Q: What does PBEsol on HSE06 geometries give for Sn_Hf–Ti_Hf in monoclinic hafnia (charge +1, spin 1/2, about C1 symmetry, nucleus: Sn with 7 O at 2.03 to 2.37 Å, part of the defect, 2.27 Å from the atom with the most spin)?
A: The integrated spin magnetization in the atom's Voronoi volume is -0.004 electrons.